First-principles data

α-cristobalite SiO2(101) with 4.9 single silanols per nm², reaction O-Sb(OEt)2* + Te(SiMe3)2 → O-Sb(OEt)(Te(SiMe3))* + SiMe3(OEt) (ligand swap with a co-reactant; following O-H* + Sb(OEt)3 → O-Sb(OEt)2* + EtOH; the grafted Sb is bonded to one O of the surface), 1.63 nm² cell by r²SCAN+rVV10 (remark: not checked against measurements; includes a rearrangement after desorption) -> E_des of the gaseous product -0.14 eV